Calculated properties

amorphous SiO₂ with a surface OH density of 4.1 nm⁻², band of the rock of CH2 bonded to C and N (mixed with the rock of CH3 bonded to C; the lower in wavenumber of 2 such; 3 modes per cell) at the reacting site after the step O-H* + Hf(NEtMe)4 → O-Hf(NEtMe)3* + HNEtMe, 1.5 nm² cell; r²SCAN+rVV10 (remark: such values missed their lab check in r2SCAN+rVV10; one small patch, and a learned potential made the glass; the product may have lower forms); lowest harmonic frequency in the band 795 cm^-1; highest harmonic normal-mode frequency within the band 812 cm^-1
β-Si3N4(0001) with 6.0 NH2 and 6.0 NH per nm², band of the bend of NH bonded to two Si (the lower in wavenumber of 2 such; 2 modes per cell) at the reacting site before the step N-H* + MoCl5 → N-MoCl4* + HCl, 1.5 nm² cell; r²SCAN+rVV10 (remark: such values missed their lab check in r2SCAN+rVV10); lowest harmonic frequency in the band 775 cm^-1; highest harmonic normal-mode frequency within the band 782 cm^-1
(2×1)-reconstructed Ge(100) surface with each dimer atom capped by a single H, band of the Ge-H stretch of GeH bonded to three Ge (3 modes per cell) at the reacting site before the step Ge-H* + MoO2Cl2 → Ge-MoO2Cl* + HCl, 1.3 nm² cell; r²SCAN+rVV10; lowest harmonic frequency in the band 2055 cm^-1; highest harmonic normal-mode frequency within the band 2061 cm^-1
bare Si(001) slab with the (2×1) reconstruction, band of the rock of GeH3 bonded to Ge (2 modes per cell) at the reacting site after the step GeH4(g) → GeH3* + H* (at neighbouring atoms of two dimers in one row (bare Si and bare Ge)), 2.4 nm² cell; r²SCAN+rVV10 (remark: the product may have lower forms); lowest harmonic frequency in the band 453 cm^-1; highest harmonic normal-mode frequency within the band 460 cm^-1
hydroxylated α-Al₂O₃(0001) slab bearing 15.3 bridging OH per square nanometer of surface, band of the O-H stretch of weakly hydrogen-bonded OH bonded to two Al (2 modes per cell) at the reacting site after the step O-H* + SiCl4 → O-SiCl3* + HCl, 1.4 nm² cell; r²SCAN+rVV10 (remark: such values missed their lab check in r2SCAN+rVV10; the product may have lower forms); lowest harmonic frequency in the band 3806 cm^-1; highest harmonic normal-mode frequency within the band 3826 cm^-1; harmonic wavenumber for polarization perpendicular to the surface 3818 cm^-1; IR frequency in the harmonic approximation, with the E-field along the surface 3811 cm^-1